With r²SCAN, we obtain for Li2NpO3 [Cmmm] a ΔHf of -2.8 eV atom⁻¹.
Calculations on Cu₃Mo₂Cl₉ [Cm] with r2SCAN+rVV10 yield a largest site-resolved magnetic moment of 1.65 μ_B and a saturation magnetisation μ_0M_s of 0.00 T.
Calculations on MgMn6Si6 [P6/mmm] with r²SCAN yield a magnetization M of 0.0 μB per atom.
With optB86b-vdW, we obtain for Lu4BiO4I [P2/m] a theoretical density of 9.98 g cm⁻³ and a DOS(EF) of 0.201 per eV per atom.